Computed values

## amorphous In-Ga oxide (In:Ga = 1:2), Ga atom (bonded to 4 O at 1.82 to 1.86 Å), defect-free, quenched sample 7
r2SCAN results
remark: such values missed their lab check; a learned potential made the glass
NQCC C_Q for Ga-71: 12.4 MHz
ηQ: 0.87

## amorphous GaZnO_x (Ga/Zn = 1/1), Ga atom (bonded to 5 O; to 4 O without the defect; 3.92 Å from the defect) at an O vacancy (charge +2; the missing O was bonded to 2 Ga and 2 Zn; nearest metals Ga at 1.9 Å, Zn at 2.2 Å, Zn at 2.3 Å, Ga at 3.3 Å and Zn at 3.6 Å)
LAK on r2SCAN geometries results
remark: such values missed their lab check; a learned potential made the glass; includes a lasting rearrangement of the glass
NQCC C_Q for Ga-71: 18.6 MHz

## amorphous GaZnO_x (Ga/Zn = 1/5), Ga atom (bonded to 5 O at 1.84 to 2.11 Å), defect-free, quenched sample 3
HSE06 on r2SCAN geometries results
remark: such values missed their lab check; a learned potential made the glass
NQCC C_Q for Ga-71: 8.4 MHz

## amorphous In-Ga-Zn oxide (In:Ga:Zn = 2:3:1), Ga atom (bonded to 4 O at 1.82 to 1.86 Å), defect-free, quenched sample 4
HSE06 on r2SCAN geometries results
remark: such values missed their lab check; a learned potential made the glass
NQCC C_Q for Ga-71: -4.6 MHz

## amorphous InGaO_x (In/Ga = 1/1), Ga atom (bonded to 5 O; 3.33 Å from the defect) at interstitial H (charge -1; as H on metal; nearest metals In at 1.8 Å, In at 2.2 Å, In at 2.5 Å, Ga at 3.0 Å and Ga at 3.2 Å)
LAK on r2SCAN geometries results
remark: such values missed their lab check; a learned potential made the glass; usually not the lowest form at this charge
NQCC C_Q for Ga-71: 10.3 MHz

## amorphous In-Ga-Zn oxide (In:Ga:Zn = 10:1:1), Ga atom (with a share of the trapped electrons; neighbours O at 1.85, 1.90 and 1.94 Å; nearest metal Ga at 2.67 Å; 1.68 Å from the defect) at an O vacancy (charge 0; the missing O was bonded to 2 Ga and 1 Zn; nearest metals Ga at 1.5 Å, Ga at 1.7 Å, Zn at 2.1 Å, Ga at 3.2 Å and In at 3.5 Å)
r2SCAN results
remark: such values missed their lab check; a learned potential made the glass; it may ionize in a larger cell
NQCC C_Q for Ga-71: 18.4 MHz
ηQ: 0.56

## amorphous GaZnO_x (Ga/Zn = 5/1), Ga atom (with a share of the trapped electrons; neighbours O at 1.87, 1.97 and 2.02 Å; nearest metal Ga at 2.54 Å; 1.78 Å from the defect) at an O vacancy holding one H (charge -1; as H on metal; the missing O was bonded to 2 Ga and 1 Zn; nearest metals Ga at 1.4 Å, Ga at 1.8 Å, Zn at 2.8 Å, Ga at 3.2 Å and Ga at 3.3 Å)
LAK on r2SCAN geometries results
remark: such values missed their lab check; a learned potential made the glass; metals trap two of the electrons; the sign means little, as η is near 1
NQCC C_Q for Ga-71: -25.6 MHz
ηQ: 0.85

## amorphous Ga2O3, Ga atom (bonded to 4 O; 2.81 Å from the defect) at an O vacancy holding one H (charge +1; as H on metal; the missing O was bonded to 3 Ga; nearest metals Ga at 1.9 Å, Ga at 2.0 Å, Ga at 2.4 Å, Ga at 2.8 Å and Ga at 3.6 Å)
LAK on r2SCAN geometries results
remark: such values missed their lab check; a learned potential made the glass
NQCC C_Q for Ga-71: 6.3 MHz